Calculated properties

Within PBEsol, Zr2HfGeO8 (space group Cm) (on the lattice of Zr2TiGeO8) (remark: doubtful) is found to have a mh* (harmonic average over directions) of 4.906 m_e. Within PBEsol, magnesium zinc oxide (MgZn2O3) (space group P3m1) (+1.5% biaxial strain in the (10-10) plane, other dimensions held) is found to have a mh* (harmonic average over directions) of 0.704 m_e, a strain energy of 4.473 meV/atom and a ⟨σ∥⟩ (tension positive) of 4.221 GPa. Within LDA, Ge3Si3N8 (space group C2) (-1.2% uniaxial strain along [001]) (remark: doubtful) is found to have a mh* (harmonic average over directions) of 1.323 m_e. GaB7N8 (space group Imm2) (at 0.5 GPa) was studied in rev-vdW-DF2, where its mh* (harmonic average over directions) equals 0.805 m_e. A-La2O3 (+2% uniaxial strain along [0001]) was studied in PBE+D3(BJ) (remark: doubtful), where its mh* (harmonic average over directions) equals 1.838 m_e. PbGeSSe (space group Pmn21) was studied in PBEsol (remark: doubtful), where its mh* (harmonic average over directions) equals 0.475 m_e. strontium zirconium tin oxide (Sr2ZrSnO6) (space group P4/mmm) was studied in PBEsol (remark: doubtful), where its mh* (harmonic average over directions) equals 1.158 m_e. Within r2SCAN, yttrium scandium aluminum nitride (YScAlN3) (space group Imm2) (+1.2% biaxial strain in the (001) plane) is found to have a mh* (harmonic average over directions) of 0.429 m_e, a strain energy of 4.315 meV/atom and a ⟨σ∥⟩ (tension positive) of 5.135 GPa. Within PBEsol, 15R-SiC (+0.5% uniaxial strain along [0001]) is found to have a mh* (harmonic average over directions) of 0.702 m_e, a strain energy of 0.437 meV/atom and a uniaxial tensile stress (negative in compression) of 2.712 GPa. In the lab, unstrained SiC (4H, P63mc) shows a hole mass of 1 m_e (density-of-states). GaB3P4 (space group Cm) was studied in r2SCAN, where its mh* (harmonic average over directions) equals 0.270 m_e. GaAl2PAs2 (space group P3m1) (-0.75% uniaxial strain along [0001]) was studied in PBE, where its mh* (harmonic average over directions) equals 0.186 m_e, its strain energy equals 0.545 meV/atom and its uniaxial tensile stress (negative in compression) equals -0.986 GPa. Within PBE, CdSnO3 (space group Pnma) (+1.5% uniaxial strain along [010]) is found to have a mh* (harmonic average over directions) of 2.226 m_e, a strain energy of 1.486 meV/atom and a uniaxial tensile stress (negative in compression) of 2.667 GPa.